| crystal | functional | remark | result |
|---|---|---|---|
| crystalline W3Mo on amorphous HfO2 with 2 O/nm² between them | DFT-r2SCAN | a learned potential made the glass | workfunction of the detached gate metal 5.074 eV; unrelaxed work of adhesion 2.981 J m⁻² |
| crystalline TaN on amorphous ZrO2 with 4.5 O/nm² between them | DFT-r2SCAN | a learned potential made the glass | workfunction of the detached gate metal 6.284 eV |
| CoRu gate on a-ZrO2 | DFT-r2SCAN | a learned potential made the glass | workfunction of the detached gate metal 4.467 eV; unrelaxed work of adhesion 2.009 J m⁻² |
| Zr3Mg gate on a-Al2O3 | DFT-r2SCAN | a learned potential made the glass | workfunction of the detached gate metal 3.388 eV; unrelaxed work of adhesion 2.769 J m⁻² |
| Al3Ta gate on a-HfO2 | DFT-r2SCAN | a learned potential made the glass | workfunction of the detached gate metal 4.179 eV; unrelaxed work of adhesion 2.033 J m⁻² |
| Hf3Ru gate on a-HfO2 | DFT-r2SCAN | a learned potential made the glass | workfunction of the detached gate metal 3.509 eV; unrelaxed work of adhesion 3.561 J m⁻² |
| crystalline V3TiN4 gate on a-Al2O3, with 4.5 O/nm² at the interface | DFT-r2SCAN | a learned potential made the glass | workfunction of the detached gate metal 5.805 eV |
| Hf3Pt gate on a-ZrO2 | DFT-r2SCAN | a learned potential made the glass | workfunction of the detached gate metal 3.644 eV; unrelaxed work of adhesion 4.421 J m⁻² |